Computed values

With HSE06, we obtain for monoclinic Pb2Cd2S3Te (space group Cm, #8) (+1.6% uniaxial strain along [010]) a calculated Eg (direct) of 1.755 eV, a ΔE vs. the undeformed cell of 1.552 meV per atom and a stress along the uniaxial loading direction (positive for tension) of 1.131 GPa.